Calculated properties

We ran r²SCAN on Ag2Zn(CO3)2 (No. 148) (T/K = 300) and found that its frequency below which heat is carried (50%) is 46 cm-1 and its frequency below which heat is carried (90%) is 191 cm-1.
When rhombohedral LaGaO3 (R-3c) (at 300 K) is calculated with r²SCAN, the frequency below which heat is carried (50%) is 110 cm-1 and the frequency below which heat is carried (90%) is 453 cm-1.
We ran r²SCAN on AgAl3As2Se2 (No. 115) (T/K = 600) and found that its frequency below which heat is carried (50%) is 84 cm-1 and its frequency below which heat is carried (90%) is 345 cm-1.
We ran r²SCAN on hexagonal elpasolite Cs2NaAlF6 (R-3m) (at 300 K) and found that its frequency below which heat is carried (50%) is 36 cm-1 and its frequency below which heat is carried (90%) is 91 cm-1.